First-principles data

LiCaF₃ in Pnma, treated as non-magnetic by PBE => theoretical density 2.61 g/cc, crystal binding energy relative to isolated atoms 4.88 eV per atom
Na₃MgNbO₅ in P2/c by r2SCAN => mean atomic volume 11.3 Å3/atom
BaAl₂ in P6/mmm by r2SCAN => bulk modulus B 39 GPa
Ti5AlSb2 in I4/mcm, double counting: fixed, kelvin: 600 by PBEsol+DMFT at 600 K with a fixed double counting, paramagnetic => DMFT bandgap Eg in the PM phase 0.0 eV, DMFT mass renormalization 1.3, Sommerfeld coefficient γ per formula unit from DMFT 17.2 mJ/(mol K²), largest long-lived local moment along one axis in paramagnetic DMFT 0.2 μ_B, largest equal-time local moment along one axis in DMFT 1.68 μ_B